[PBEsol] Ge3Si2 [I41/amd], (001) surface, 20.9 Å film, hydrogen-capped: ionization energy = 4.5 eV
[rVV10] trigonal Hf3S5Te [P31m, trigonal] (remark: without LO-TO splitting): highest phonon wavenumber at q = 0 (without LO–TO splitting) = 305 cm-1
[BLYP] Ir5Rh [Amm2], (110) surface, 4.6 Å film: WF = 4.6 eV
[PBEsol] HfTa3C2As2 [P3m1], Pb substituting for As (next to 3 Hf and 3 Ta), 1 in 8: density of electronic states g(E) within roughly 0.4 eV on either side of the Fermi level = 0.271 states/eV per atom
[HSE06] corundum-type In2O3 [R-3c], Li substituting for In, 25% Li: calculated largest energy gap near the Fermi level = 1.453 eV, calculated gap between the highest occupied and lowest unoccupied levels = 1.450 eV, total magnetic moment per cell = 2 μB, largest atomic spin magnetic moment = 0.641 μB [measured: undoped In2O3 (corundum type, R-3c): band gap = 3.0 eV (approximate)]
[PBEsol] tetragonal Mg3Ru [I4/mmm, tetragonal], (100) surface plane, 4.1 Å film: density of electronic states g(E) within roughly 0.2 eV on either side of the Fermi level = 0.776 states/eV per atom
[TASK] Nb2WSe2Te4 [P3m1], neutral Nb vacancy (site 2 of 2), 36-atom cell: density of electronic states g(E) within roughly 0.4 eV on either side of the Fermi level = 0.396 states/eV per atom
[MS-B86bl] trigonal GeSe3Sn [P-31m, trigonal], bismuth-on-tin substitution, 1 in 6 (remark: doubtful: the cells may differ in a second way, such as a distortion that only some of them made, so their differences needn't come from the stated change): density of electronic states g(E) within roughly 0.4 eV on either side of the Fermi level = 0.274 states/eV per atom
[PBEsol] RuRhNiAl3 [P4mm], Ga substituting for Al (next to 6 Al, 4 Ni and 4 Ru), 1 in 12: density of electronic states g(E) within roughly 0.4 eV on either side of the Fermi level = 0.330 states/eV per atom
[r2SCAN+D3(BJ)-ATM] tetragonal InPd14Zr [P4/mmm, tetragonal]: density of electronic states g(E) within roughly 0.4 eV on either side of the Fermi level = 0.966 states/eV per atom
[PBEsol] trigonal PdRh2 [P-3m1, trigonal], silver-on-palladium substitution, 1 in 9: density of electronic states g(E) within roughly 0.4 eV on either side of the Fermi level = 1.528 states/eV per atom
[LDA] orthorhombic AsCuTe3 [Cmc21, orthorhombic], (110) surface plane, 12.4 Å film: ionization energy = 4.6 eV